DFT results

Ce-doped Pca21 HfO2, 6.25% of cation sites, with (010)-layered dopants occupying adjacent cation planes in sequence, Hf30Ce2O64 periodic cell, no epitaxial constraint, relaxed lattice | LDA (remark: not checked against measurements) | mean optical permittivity: 5.34
6.25 cat.% Al-doped tetragonal (P42/nmc) HfO2 with charge-compensating vacancies on 1.56% of the oxygen sites and the dopants filling consecutive cation planes perpendicular to the c axis of the polar phase, Hf30Al2O63 periodic cell, no epitaxial constraint, relaxed lattice | PBEsol (remark: not checked against measurements; the tetragonal cell is distorted, and is tetragonal only on average) | mean optical permittivity: 5.01
Sr-doped m-ZrO2 (P21/c), 3.12 cat% Sr, with 1.56% compensating O vacancies, stress-free, Zr31SrO63 SQS supercell, one configuration | r2SCAN+rVV10 (remark: not checked against measurements) | mean optical permittivity: 4.83
polar Pca2₁ HfO2 with cation-site Sc and anion-site H fractions of 3.12% and 1.56% respectively, stress-free, Hf31ScO63H SQS supercell, one configuration | r2SCAN+rVV10 (remark: not checked against measurements) | mean optical permittivity: 4.74
polar Pca2₁ Hf0.5Zr0.5O2 with cation-site Nb and anion-site N fractions of 12.5% and 6.25% respectively, stress-free, Hf14Zr14Nb4O60N4 SQS supercell, one configuration | r2SCAN+rVV10 (remark: not checked against measurements) | mean optical permittivity: 5.35
monoclinic ZrO2, space group P21/c, with Ga on 12.5% and Ta on 12.5% of cation sites, stress-free, Zr24Ga4Ta4O64 SQS supercell, one configuration | HSE06 (remark: not checked against measurements) | mean optical permittivity: 4.53
polar orthorhombic (Pca21) ZrO2 with Al on 6.25% of the cation sites and F on 3.12% of the anion sites, stress-free, one quasi-random Zr30Al2O62F2 cell | PBEsol (remark: not checked against measurements) | mean optical permittivity: 5.32
polar orthorhombic (Pca21) ZrO2 with Y on 12.5% of the cation sites and Ta on 12.5% of the cation sites, stress-free, one quasi-random Zr24Y4Ta4O64 cell | LDA (remark: not checked against measurements) | mean optical permittivity: 5.47
tetragonal (P42/nmc) Hf0.5Zr0.5O2 with Sb on 6.25% of the cation sites and compensating vacancies on 1.56% of the O sites, stress-free, one quasi-random Hf15Zr15Sb2O63 cell | HSE06 (remark: not checked against measurements; the tetragonal cell is distorted, and is tetragonal only on average) | mean optical permittivity: 4.65
Ce-substituted Hf0.25Zr0.75O2 with the tetragonal P42/nmc structure and an Ce cation fraction of 3.12%, stress-free, Zr24Hf7CeO64 SQS supercell, one configuration | HSE06 (remark: not checked against measurements) | mean optical permittivity: 4.71
cation-codoped polar orthorhombic Hf0.5Zr0.5O2 containing Al (12.5% of cation sites) and Ta (12.5% of cation sites), stress-free, Hf12Zr12Al4Ta4O64 SQS supercell, one configuration | r2SCAN (remark: not checked against measurements; the polar phase is strongly distorted) | mean optical permittivity: 4.70
monoclinic (P21/c) HfO2 where La occupies 3.12% of the cation sites and F occupies 1.56% of the anion sites, stress-free, Hf31LaO63F SQS supercell, one configuration | LDA (remark: not checked against measurements) | mean optical permittivity: 4.95